DFT results

* CH3CH2I* → CH3CHI* + H* on Ru(0001) precovered with 9.8 CO/nm², 1.02 nm² surface supercell: harmonic transition-state theory on rev-vdW-DF2 (remark: this method missed its lab check on clean surfaces' barriers; any barrier to entering the layer is left out; further bonds break past the saddle) base-10 logarithm of the reaction probability per incident gas molecule at 300 °C, if not blocked by the layer -2.5
* hafnium zirconate (No. 7), Mg–C defect pair (Mg(Hf)–C(O)), polar orthorhombic phase, Hf and Zr in alternate (001) planes, charge -1, at a 3-fold site of O, C1 symmetry, local vibrational mode: the only one, mainly a stretch of O-C: PBEsol at r2SCAN's lattice (remark: its lab check passed, but had no case like this) harmonic frequency ω 1049 cm⁻¹
* the reaction Ta(CH3OH)(CH3O)3(NH)* → Ta(CH3O)3(NH)* + CH3OH* on N-terminated ε-TaN(10-11): r2SCAN+rVV10//rev-vdW-DF2 (remark: the same calculation in rev-vdW-DF2 missed its lab check) transition-state energy relative to the adsorbed reactant 0.38 eV
* vapor-phase conversion of SiCl3CH3 and Al(CH3)3 into SiCl2(CH3)2 and Al(CH3)2Cl by exchange of ligands: transition-state theory with Eckart tunneling on r2SCAN-D4//ωB97X-D3(BJ) (remark: not checked against measurements) log10 k at 100 °C (high-pressure limit, k in cm³ molecule⁻¹ s⁻¹) -26.5, log10 k at 200 °C (high-pressure limit, k in cm³ molecule⁻¹ s⁻¹) -24.1, log10 k at 300 °C (high-pressure limit, k in cm³ molecule⁻¹ s⁻¹) -22.6, log10 k at 400 °C (high-pressure limit, k in cm³ molecule⁻¹ s⁻¹) -21.5
* amorphous InGaZnO_x (In/Ga/Zn molar ratio 2/3/1), O atom (bonded to 2 In and 1 Ga; 3.55 Å from the defect) at an O vacancy holding one H (charge +1; as H on metal; the missing O was bonded to 2 In and 2 Ga; nearest metals Ga at 1.9 Å, Ga at 2.2 Å, In at 2.4 Å, In at 2.4 Å and Zn at 3.5 Å): LAK on r2SCAN geometries (remark: such values missed their lab check; a learned potential made the glass) nuclear quadrupole coupling constant C_Q of ¹⁷O 4.21 MHz
* cation-codoped polar orthorhombic Hf0.5Zr0.5O2 containing Al (6.25% of cation sites) and Ta (6.25% of cation sites), on a (001) polar-phase template at +2% epitaxial strain, in its own energetically favored orientation, one Hf14Zr14Al2Ta2O64 quasirandom configuration: r2SCAN+rVV10 (remark: not checked against measurements) min(apc, bpc, cpc) 4.952 Å, intermediate pseudocubic lattice constant 5.098 Å, longest pseudocubic lattice parameter 5.357 Å
* the reaction MoCp(CO)2(NO)* → Mo(CO)2(NO)* + (Cp)* on Mo(110) precovered with 4.6 NH per nm², 1.75 nm² cell: harmonic transition-state theory on RPBE//rev-vdW-DF2 (remark: the barrier may be far too high, as the path may not begin at the reactant's lowest pose; DFT didn't follow the whole path; may be too fast, as any rise to the separated fragments isn't counted) base-10 logarithm of the reaction probability per incident gas molecule at 300 °C, if not blocked by the layer -6.8
* Pt (Fm-3m), (112) surface, unreconstructed, vicinal to (111): LDA on rescaled PBEsol geometries (remark: not checked against measurements) WF 5.9 eV; vs lab value: Pt (Fm-3m): work function = 5.32 eV (effective work function)
* α-cristobalite SiO2(101) with 4.9 single silanols per nm², band of the Mo-Cl stretch of Cl bonded to Mo (one mode per cell) at the reacting site after the step O-MoCl3(OH)* + H2O → O-MoCl2(OH)2* + HCl (earlier: MoCl5 binds at O-H and loses Cl as HCl, then H2O replaces the grafted group's Cl with OH, releasing HCl), 1.6 nm² cell: rev-vdW-DF2 (remark: not checked against measurements; the product may have lower forms) IIR per cell (E ⊥ surface) 23 km/mol
* ferroelectric orthorhombic hafnium(IV) oxide, O self-interstitial (O(i)), N↑ − N↓ equivalent to 0 μB at q = +2 and 1 μB at q = +1, higher-lying local minimum at q = +2: HISS (remark: a lower electronic state was found; one charge is never the lowest (negative U); one vibration describes it poorly; from an extrapolated curve; such barriers missed their lab check, and real ones can be far lower) classical electron capture barrier at charge +2 from the configuration coordinate diagram 0.11 eV
* 2×1-reconstructed (100) face of germanium with each row consisting of identically oriented SH–Ge–Ge–H dimers, band of the S-H stretch of SH bonded to Ge (mixed with the S-H stretch of weakly hydrogen-bonded SH bonded to Ge; 2 modes per cell) at the reacting site before the step S-H* + Hf(NMe2)4 → S-Hf(NMe2)3* + HNMe2, 1.3 nm² supercell: r2SCAN+rVV10 (remark: not checked against measurements) IIR per cell (E ⊥ surface) 0.0 km/mol
* zincblende GeSi (No. 216), Cd-for-Si substitution (Cd(Si)), modeled as ordered, q = -2 defects at 1E20/cm³, 300 K, single-mode relaxation-time approximation, no phonon scattering by electrons or holes: HSE06 (partly with r2SCAN force constants) + T-matrix and Boltzmann transport (remark: the same calculation in r2SCAN missed its lab check on dopants that give free carriers; the real, disordered material conducts heat much less well) upper cutoff frequency for 50% of the cumulative phonon thermal conductivity 1.3 THz, phonon mean free path at 50% cumulative thermal conductivity 530 nm
* Ga vacancy near the interface of coherently strained Al0.5Ga0.5N on GaN(0001), depth 3.6 Å in GaN, interface 1 = Ga-polar (0001) GaN meeting Al0.5Ga0.5N, 4 N nearest neighbours: TASK (remark: one site in one model; a metastable level in HSE06; the defect moves or rebonds away from this site; the same calculation in HSE06 missed its lab check) energy of the +3/+2 transition level relative to the valence-band edge of GaN 0.45 eV
* copper (No. 225), freestanding 1.14-nm-thick (110)-oriented thin film, slab of 9 atomic layers, ordered H adlayer (5.5 atoms/nm²) on the top surface, 300 K, transport along [001]: DFT (r2SCAN) (remark: not checked against measurements) width-normalised Sharvin conductance GSh/W 11.0 G₀/nm, area-normalized ballistic conductance 0.749 ×10¹⁵ S/m², (G_bal/A)/(G_bal/A)_bulk 0.676, conductivity relative to bulk at the same constant relaxation time 0.518, ballistic conductance relative to the clean film along the same crystal direction 0.777
* pyridine adsorbed on hydroxylated tetragonal SrTiO3(001), SrO-ended, with 3.3 OH that bridge two Sr and 3.3 lattice OH per nm², coverage 0.83 per nm², intact: ωB97M-V//r2SCAN+rVV10 (remark: not checked against measurements; the real surface's reconstruction is left out; the surface is metastable, as it has a lower form) adsorption energy (negative if bound) -0.84 eV
* the second intermediate in the aqueous cleavage of the Si-O bond of Si(OSiH3)(OH)2-OSiH3 (a cluster model of SiO2) by water, 6 further explicit waters, in pure water, associative path; at this point: adduct: ωB97M-V/SMD//B3LYP-D4 Wiberg bond index (WBI) for the Si-O bond to the departing group 0.36, IAO-derived charge of the silicon center 1.88 e, intrinsic atomic orbital (IAO) charge of the departing oxygen -0.85 e
* amorphous Ga2O3, Ga atom (with a share of the trapped electrons; neighbours O at 1.90, 1.94 and 1.96 Å; nearest metal Ga at 2.45 Å; 2.54 Å from the defect) at interstitial H (charge -1; as a hydroxyl; nearest metals Ga at 2.4 Å, Ga at 2.5 Å, Ga at 2.7 Å, Ga at 2.9 Å and Ga at 3.2 Å): HSE06 on r2SCAN geometries (remark: such values missed their lab check; a learned potential made the glass; metals trap two of the electrons; includes a lasting rearrangement of the glass) ⁷¹Ga quadrupole coupling C_Q (eQV_zz/h) -24.6 MHz, EFG asymmetry parameter η 0.82
* amorphous In-Ga-Zn oxide (In:Ga:Zn = 3:1:1), O atom (neighbours Ga at 1.89 Å (which has 4 O), Zn at 2.03 Å (4 O), In at 2.23 Å (5 O), In at 2.39 Å (6 O)), defect-free, quenched sample 5: r2SCAN ΔSCF (remark: not checked against measurements; a learned potential made the glass) O 1s core-level binding energy shift relative to the O average in the defect-free film 0.11 eV
* hydroxylated α-Al2O3 (0001) facet with bridge-bonded OH at a surface concentration of 15.3/nm², surface O atom (bonded to 2 Al, and to Al of the adsorbate; level with the adsorbate-free surface's top heavy atom) beside the adsorbed product of the step O-H* + AlBr3 → O-AlBr2* + HBr, coverage = 0.73/nm2: r2SCAN+rVV10 (remark: the product may have lower forms) smallest bonded O–Al distance 1.80 Å, longest O–Al bond length 1.89 Å, distance from surface O to the bonded Al atom of the adsorbate 1.73 Å
* one B atom on free-standing monolayer 1H-MoS2 with O in place of one S of the upper face, at the transition state for passing through: RPBE-D3(0) on r2SCAN+rVV10 geometries (remark: bonds of the sheet break open) net magnetic moment 1 Bohr magnetons
* Si(100)-(2×1), with one Cl on each dimer atom, etch step (*Si)2(*SiCl)Si• + PF5(g) → (*Si)2(*SiCl)SiF + PF4(g) (the dangling bond taking F from PF5), 1.18 nm² cell: r2SCAN+rVV10 (remark: its k-points omit Γ, so the gap may be too wide) position of the slab's lowest empty electronic level after the step and loss of any gaseous product (vacuum level set to zero) -4.77 eV
* titanium (No. 194), freestanding 2.32-nm-thick (0001)-oriented thin film, decomposed using atomic-sphere projections, conduction along [11-20] at 300 K, film of 10 atomic planes: DFT (r2SCAN) (remark: magnetic here, unlike the bulk, perhaps spuriously; functionals differ widely on its moments) proportion of the total ballistic conductance G_bal in atomic plane 1, counting from the top 9.7 %, proportion of the total ballistic conductance G_bal in atomic plane 2, counting from the top 9.2 %, proportion of the total ballistic conductance G_bal in atomic plane 3, counting from the top 10.4 %, proportion of the total ballistic conductance G_bal in atomic plane 4, counting from the top 9.7 %, proportion of the total ballistic conductance G_bal in atomic plane 5, counting from the top 10.9 %
* a-GaZnO (Ga:Zn = 2:1), H atom (of a hydroxyl; nearest O at 0.975 and 1.93 Å; its O has Ga at 1.91 Å (which has 5 O), Zn at 1.94 Å (4 O)) at interstitial H (charge +1; as a hydroxyl; nearest metals Zn at 2.3 Å, Ga at 2.4 Å, Ga at 2.9 Å, Zn at 3.0 Å and Ga at 3.1 Å): LAK on r2SCAN geometries (remark: such values missed their lab check, which had only other elements; a learned potential made the glass; includes a lasting rearrangement of the glass) C_Q (e²qQ/h) of ²H 0.262 MHz, EFG asymmetry parameter η 0.12
* threefold As with two Ga and one As neighbour, carrying a dangling bond, near the interface of Al2O3 on As-terminated GaAs(001), 1.6 Å into the GaAs from interface 2, the lower As-terminated (001) face of GaAs against Al2O3, total charge 0, reaction: As-H + H′2 → As-H′ + HH′: hybrid DFT (HSE06) (remark: one path at one site in one model; an end point may not be fully relaxed; the path dips below its end; not checked against measurements) relative energy of the final state (zero = neutral passivated site alone + H2 gas) 0.29 eV